First-principles data

Calculations on the Mo_In defect in bixbyite In₂O₃ (charge +2, spin 1/2, on the In site with 6 O at a mean 2.19 Å, about C2 symmetry, nucleus: In with 6 O at 2.16 to 2.31 Å, 3.82 Å from the atom with the most spin, mean of 2 alike) with r2SCAN on HSE06 geometries (remark: rough, as it's sensitive to the k-mesh; the isotropic part lacks core polarization) yield an isotropic hyperfine coupling constant a_iso for ¹¹⁵In of 9.06 MHz and an anisotropic ¹¹⁵In hyperfine interaction constant b (A∥ = a + 2b) of 0.71 MHz.